DFT results

* trigonal Ni<sub>2</sub>Al<sub>3</sub> (P-3m1, trigonal), Br bound to the Ni vacancy, Br coordinated by 7 Al: RPBE on rescaled r2SCAN geometries (remark: not checked against measurements; the lowest interstitial has a host atom off its site, which may take a high barrier to reach) vacancy trapping energy of interstitial bromine neglecting zero-point energy (positive when trapping is favorable) 1.31 eV, trapping energy of interstitial bromine at the vacancy (positive if trapping is favourable, including r2SCAN zero-point energy) 1.31 eV
* interstitial H in amorphous In-Si oxide (In:Si = 14:1), 152-atom sample no. 4: HSE06 (relaxed in HSE06) + transition-state theory with r2SCAN prefactors (remark: a learned potential made the glass; the activation energy is too high, to judge by measurements on In-Ga-Zn oxides) log10 of the defect diffusivity in cm²/s, charge +1, 100 °C -15.2, log10 of the defect diffusivity in cm²/s, charge +1, 200 °C -12.3, log10 of the defect diffusivity in cm²/s, charge +1, 300 °C -10.4, log10 of the defect diffusivity in cm²/s, charge +1, 400 °C -9.1
* α-Al<sub>2</sub>O<sub>3</sub>(1-102) (initially bare) after replacement of 8.2 O/nm² with 2 F per O, reaction O(surface) + F2(g) → 2 F(surface) + 1/2 O2(g), 1.22 nm² supercell: RPBE//r2SCAN+rVV10 (remark: not checked against measurements; a rebuilt layer, which a real surface needn't reach) mean energy change of the reaction on going from zero to this coverage -4.83 eV
* monoclinic HfO<sub>2</sub> (P2<sub>1</sub>/c, monoclinic), N<sub>i</sub>–Ti<sub>Hf</sub> pair, charge +1, atom: O with 1 N at 1.44 Å, 2 Hf at 2.15 to 2.39 Å and 1 Ti at 2.17 Å, 1.4 Å from the defect: r2SCAN ground-state partial charge on oxygen from Bader analysis -0.89 e, Δq<sub>Bader</sub>(O) relative to the pristine bulk 0.40 e
* additional yttrium atom in the amorphous Zr<sub>2</sub>Al<sub>2</sub>O<sub>7</sub> matrix, E<sub>F</sub> = E<sub>g</sub>/2 above the VBM: r2SCAN (remark: not checked against measurements; a learned potential made the glass) lowest-energy charge state 3 e
* reaction Ni(dmap)2(g) + 1/2 [Al(N(CH3)2)3]2(g) → Ni(s) + Al(N(CH3)2)2(dmap)(g) + Hdmap(g) + CH3NCH2(g), Hdmap: 1-dimethylamino-2-propanol, dmap: 1-dimethylamino-2-propoxide: ωB97M-V with measured sublimation enthalpies (remark: this method missed its lab check) reaction enthalpy at 298 K -0.13 eV
* the aqueous oxidation of the Si-Si bond of SiH2(SiH3)-SiH3 (a cluster model of silicon) by H2O2 with HCl, 3 further explicit waters, etchant at 1 mol/L, its parts already together, one-step oxidation: ωB97M-V/SMD//B3LYP-D4 (remark: this method missed its lab check) gas-phase electronic energy term in the Gibbs free energy barrier ΔG‡ at 25 °C 131.9 kJ mol⁻¹, continuum solvation contribution to ΔG‡ at 25 °C -48.5 kJ mol⁻¹, contribution of the zero-point energy change to the free energy of activation at 25 °C -0.3 kJ mol⁻¹, thermal enthalpy contribution to the Gibbs free energy of activation at 25 °C -0.1 kJ mol⁻¹
* interstitial hydrogen in amorphous indium tin oxide (In:Sn = 5:1), 155-atom supercell, sample 5, E<sub>F</sub> at the CBM, referenced to ½H<sub>2</sub>: HISS (remark: a learned potential made the glass; not checked against measurements) site-minimum formation energy, charge +1 -1.37 eV, defect formation energy at the lowest-energy site (q = -1, only the hydride counted for q = -1) 1.14 eV, formation energy E<sub>f</sub> at the most favorable site for OH with two neighboring trapped electrons at charge -1 0.55 eV
* H⁺-coupled one-electron reduction of aqueous [TiOF(OH)<sub>3</sub>]²⁻ to [TiF(OH)<sub>4</sub>]²⁻: PBE0-D3(BJ)/SMD//B3LYP-D4 with no outer waters (remark: the same calculation in ωB97M-V/SMD missed its lab check; the method's mean absolute error on like measurements is 0.38 V) standard redox potential (vs. SHE) -0.77 V
* reaction [TiO(OH)<sub>4</sub>]²⁻ + C<sub>4</sub>H<sub>6</sub>O<sub>5</sub> ⇌ [Ti(C<sub>4</sub>H<sub>3</sub>O<sub>5</sub>)(OH)<sub>3</sub>]²⁻ + 2 H<sub>2</sub>O in aqueous solution, ligand, in any protonation state: L-malate: LC-ωPBE-D3(BJ)/SMD//B3LYP-D4 with no outer waters (remark: not checked against measurements, and ωB97M-V/SMD's mean absolute error on binding constants is 9.3 log units) logarithm of the equilibrium constant (log_10 K) at 25 °C 25.6
* α-cristobalite SiO<sub>2</sub>(101) terminated by 4.9 non-geminal single silanol groups per nm², reaction O-Co(iPr-amd)* + H2O + H2O → O-Co(OH)* + HiPr-amd + H2O (co-reactant's ligand exchange; following O-H* + Co(iPr-amd)2 → O-Co(iPr-amd)* + HiPr-amd; the grafted Co is bonded to one O and one OH of the surface; iPr-amd = N,N'-diisopropylacetamidinato), 1.63 nm² supercell: ωB97M-V//r2SCAN+rVV10 (remark: r2SCAN+rVV10 missed its lab check on barriers; the reference surface isn't in its lowest form; the reference surface relaxed to a lower form) transition-state energy relative to the adsorbed state 0.43 eV, transition-state energy relative to the separated reactants -0.89 eV, ΔE‡_rev (adsorbed products) 0.47 eV, maximum uphill energy along the full pathway through desorption, from any state to any later one 2.44 eV
* a free-standing (110) film of 6 cation layers cut from rutile (P42/mnm) TiO2, 2×1 cell, bare, doped with 2 Y for Ti and 1 O vacancy per 38 Å² cell, dopants in the middle layers: r2SCAN+rVV10 (remark: not checked against measurements) average effective coordination number (ECN) of yttrium atoms 6.65, average bond length d<sub>avg</sub> at the Y site 2.303 angstrom, mean QTAIM charge of Y 2.24 e, shortest interatomic distance d(Y–Y) 4.02 angstrom, minimum distance r<sub>min</sub> from Y to the O vacancy site 1.48 angstrom, mean Δ(bond vector) far from dopants 0.02 angstrom
* the aqueous cleavage of the Zn-S bond of Zn(OH)(H2O)2-SH (a cluster model of ZnS) by OH⁻, 3 further explicit waters, etchant at 1 mol/L, hydrolysis: B3LYP-D4/C-PCM (remark: this method missed its lab check; the metal has fewer neighbors than in many solids, so may react far more easily than its film; the metal may hold too few waters; ωB97M-V's barriers on metals are below measured ones) rise in G at 25 °C evaluated between the same two points as the ωB97M-V barrier 63.2 kJ mol⁻¹
* the product complex of the gas-phase protolysis Ru(CH2CHCH2)2(cod) + CH3OH → Ru(CH2CHCH2)(CH3O)(cod) + CH3CHCH2, singlet; cod: 1,5-cyclooctadiene: PW6B95-D3(BJ)//ωB97X-D3(BJ) (remark: not checked against measurements) 298 K enthalpy referenced to the isolated reactants 30.8 kJ mol⁻¹
* interfacial F in the Ir(111)/N-TaN(0001) coincidence interface (N-terminated TaN, WC structure type), one solute per 1.02 nm² of interface, lattice-matched at 16:13 surface cells with a 13.9° twist, mismatch strain of 2.7% and 2.7% taken up by TaN: RPBE (remark: the same calculation in r2SCAN missed its lab check; an idealized interface, with no sites tried inside the TaN; the fracture surfaces are metastable) ΔW<sub>sep</sub> per solute atom (Rice-Wang), solute on the TaN fracture surface, negative for embrittlement -4.02 eV
* bare ruthenium (0001) substrate, band of the skeletal bend at C bonded to O, two Ru and W (mixed with the skeletal bend at Ru bonded to C, O and 9 Ru; the 3rd highest in wavenumber of 3 such; one mode per cell) at the reacting site after the step W(CO)6 → W(CO)5* + CO*, 1.0 nm² surface cell: r2SCAN+rVV10 (remark: not checked against measurements; the product may have lower forms) IR intensity per cell from the dynamic dipole normal to the surface 2.2 km/mol